First-principles data

Q: What does HSE06 give for C14H12CuN4O4 (C2/c, No. 15)?
A: The calculated band gap is 4.1 eV.

Q: What does r2SCAN give for UBa3Tl2O9 (P-3m1, No. 164)?
A: The first-neighbor distance r(U–O) is 2.07 Å, the first-neighbor distance r(Tl–O) is 2.19 Å and the first-neighbor distance r(Ba–O) is 2.83 Å.

Task: estimate the r2SCAN result for WGd2O6 (P2_12_12_1, No. 19).
Answer: ⟨V_Bader⟩(Gd) 14.5 Å3, ⟨V_Bader⟩(W) 8.6 Å3 and ⟨V_Bader⟩(O) 13.9 Å3

Task: estimate the r²SCAN+rVV10 result for SnIn4AgSe8 (R3m, No. 160).
Answer: volume-normalized absorption cross section of a small nanosphere in water (400–700 nm) 5.1 μm²/μm³ and volume-normalized absorption cross section of a small nanosphere in water (700–1350 nm) 2.0 μm²/μm³

Q: What does r2SCAN give for CaAg4In2 (R-3m)?
A: The In quadrupolar coupling constant C_Q (absolute value) is 116 MHz and the highest In NQR frequency is 19.4 MHz.

Q: What does r2SCAN give for cubic ZrN (remark: metallic, and in good metals electrons carry most of the heat)?
A: The electronic contribution to the thermal conductivity at 300 K (Wiedemann–Franz law) is 51 W/m-K, the ratio of bulk modulus to shear modulus is 1.69, the longitudinal wave velocity is 8.08 km/s, the shear sound velocity is 4.65 km/s, the v_m is 5.16 km/s, the Debye characteristic temperature is 670 K and the glass limit of κ_lat is 1.8 W/m-K.
In experiments on ZrN (Fm-3m), the Debye temperature is 515 K (B1, calorimetric, computed per mole of metal atoms, not per mole of all atoms, low-temperature specific heat).

Q: What does r2SCAN give for Al2Cu4CrTi (P4/mmm, No. 123)?
A: The ρλ along the worst axis is 23.2 ×10⁻¹⁶ Ω m².

Q: What does r²SCAN shifted to the HSE06 gap give for Sc4SeS5 (C2/m)?
A: The calculated absorption onset relative to the band gap is 1.59 eV, the absorption threshold for vertical transitions at α = 10 μm⁻¹ is 3.11 eV, the absorption coefficient at 589 nm from direct transitions is 0.37 per μm and the maximum theoretical PV efficiency for a 0.5-micrometer-thick absorber (direct absorption only) is 13.3 %.

Task: estimate the r2SCAN result for CuBi5S8 (C2, No. 5).
Answer: copper electric field gradient (V_zz) 1.89 ×10²¹ V/m², (V_xx − V_yy)/V_zz at the Cu site 0.45, Cu quadrupolar coupling constant C_Q (absolute value) 10.1 MHz and highest Cu NQR frequency 5.20 MHz

Task: estimate the r²SCAN+rVV10 result for C5H9O4PS (Pna21).
Answer: m_h* along c 6.2 m_e, hole effective mass along a 36 m_e and m_h* (∥ b) 48 m_e

Q: What does r2SCAN give for Mg2Sb (I4/mmm, No. 139)?
A: The formation energy is -0.4 eV atom⁻¹.

Task: estimate the r²SCAN+rVV10 result for HgCs2O2 (I4/mmm, No. 139).
Answer: electron band mass 0.94 m_e

Task: estimate the r2SCAN result for RhNb5Ta4 (P4/mmm, No. 123).
Answer: number of 5d electrons per tantalum atom in filled states 3.9, Ta 5d-band center vs. E_F (occupied states) -1.72 eV, number of 4d electrons per niobium atom in filled states 4.3, Nb 4d-band center vs. E_F (occupied states) -1.95 eV, number of 4d electrons per rhodium atom in filled states 8.2 and Rh 4d-band center vs. E_F (occupied states) -3.27 eV

Task: estimate the r2SCAN result for AlCrTa6 (Pm-3, No. 200).
Answer: unscreened Drude plasma energy 3.44 eV, lowest-energy plasmon 20.73 eV, Q_LSP (−ε′/ε″) at 633 nm 0.33, solar absorptance of an opaque sample 35 %, visible light transmittance of a 10 nm film 17 % and average interband ε₂ between 800 and 2500 nm 54

Q: What does r2SCAN give for ZnPt4Pd3 (C2/m, No. 12)?
A: The 450 nm reflectance is 64 %, the 550 nm reflectance is 70 %, the 633 nm reflectance is 72 % and the 650 nm reflectance is 73 %.

Task: estimate the r²SCAN+rVV10 result for C26H26O8 (P-1).
Answer: formation energy -0.3 eV atom⁻¹